Simulation summary

rSCAN run on HfTaGe2Si2 in No. 5 finished: electronic DOS in a window of about ±0.2 eV centered on the Fermi energy = 0.247 states/eV per atom
DFT-PBEsol run on PdAu4 in C2/m, -3% biaxial strain in the (010) plane finished: volume per atom = 16.3 Å³/atom
DFT (LDA) run on Sn3Si3N8 in Pm, +2.4% biaxial strain in the (010) plane, other dimensions held finished: CBM effective mass = 0.29 m_e
DFT-PBEsol run on ordered PdGe0.5Si0.5 in No. 26, (001) biaxial strain, ε = +1.5% finished: volume per atom = 15.4 Å³/atom